{"formula": "orthorhombic BST50", "sg": "Amm2, #38", "xc": "GGA-PBEsol", "remark": "doubtful", "reciprocal of the direction-averaged inverse hole effective mass [m_e]": 1.141}
{"formula": "MoReTe4", "sg": "P-6m2", "case": "at 8 GPa", "xc": "GGA-PBE", "calculated band-gap energy [eV]": 0.00}
{"formula": "monoclinic TlGeVO5", "sg": "C2/c, #15", "xc": "r²SCAN", "net spin moment [Bohr magnetons per atom]": 0.12}
{"formula": "monoclinic Co2PAs2Cl", "sg": "P21, #4", "xc": "SevenNet-0 (machine-learned potential)", "remark": "without LO-TO splitting", "top zone-centre optical mode [cm⁻¹]": 356}